Simulation summary

* surface of amorphous HfO2, initially bare, where 10.0 O per nm² are each replaced by 2 F, recoil ejection of HfF from the surface, kick along the outward normal to the group HfF as a whole with ligands that it shared with its neighbours, which has 3 Hf-O, 2 Hf-F and 1 F-Hf bonds to the surface and whose Hf lies 3.39 Å below the highest atom, 1.19 nm² cell at 0 K, one trajectory after a recoil of 18.36 eV: r²SCAN molecular dynamics (remark: may be off, as the trajectory didn't conserve energy well; a learned potential made the glass) angle of its flight from the normal (as the HfF3O comes clear) 13 degrees, kinetic energy of its lateral motion (as the HfF3O comes clear) 0.13 eV, kinetic energy of its rotation and vibration (as the HfF3O comes clear) 1.52 eV, kinetic energy of the slab (as the HfF3O comes clear) 2.42 eV, largest displacement in the slab (as the HfF3O comes clear) 2.68 Å